PET-MAD-S 1.6 (machine-learned potential) predicts that ordered HgTe$_{0.5}$S$_{0.5}$ (R$\bar{3}$m, no. 166) has an E$_f$ of -0.04 eV per atom.
PBE predicts that MoNbO$_5$ (I4mm, no. 107) has an E$_f$ of -2.15 eV per atom.
PW91 predicts that PtWO$_4$ (Cmmm, no. 65) (remark: doubtful: it includes the strain energy of another functional's geometry) has an E$_f$ of -1.29 eV per atom.
PET-MAD-S 1.6 (machine-learned potential) gives Sc2B3N5 (C2) an E$_f$ of -1.36 eV per atom.
PBEsol gives Ge$_2$ZrTiO$_6$ (P4/mmm, no. 123) an E$_f$ of -2.09 eV per atom.
PBEsol gives Sn3C2Ge (P3m1) an E$_f$ of 0.73 eV per atom.
MS2 predicts that Fe$_2$LiNaAs$_2$ (P4mm, no. 99) (remark: doubtful: it includes the strain energy of another functional's geometry) has an E$_f$ of -0.29 eV per atom.
PET-MAD-S 1.6 (machine-learned potential) predicts that GaLuPAs (Pmm2, no. 25) has an E$_f$ of -0.69 eV per atom.
PBE+U predicts that AgGeVO$_5$ (C2/c, no. 15) has an E$_f$ of -1.78 eV per atom.
LAK predicts that Ti$_2$Hf$_2$CN$_3$ (R3m, no. 160) (remark: doubtful: it includes the strain energy of another functional's geometry) has an E$_f$ of -1.62 eV per atom.
optB88-vdW gives MoNbSe$_4$ (P$\bar{6}$m2, no. 187) an E$_f$ of -0.76 eV per atom.
PBEsol predicts that GaScO$_3$ (Cm, no. 8) (remark: doubtful: it includes the strain energy of another functional's geometry) has an E$_f$ of -2.67 eV per atom.
rev-vdW-DF2 gives MoVTe$_4$ (P$\bar{6}$m2, no. 187) an E$_f$ of -0.28 eV per atom.
r²SCAN+D3(BJ) gives ordered In$_{0.5}$Ga$_{0.5}$Se (P4/mmm, no. 123) an E$_f$ of -0.47 eV per atom.
MACE-MPA-0 (machine-learned potential) gives ordered Nb$_{0.8}$Ta$_{0.2}$N (I4/mmm, no. 139) an E$_f$ of -0.96 eV per atom.
rev-vdW-DF2 predicts that Pb$_4$S$_2$SeTe (Pm, no. 6) has an E$_f$ of -0.52 eV per atom.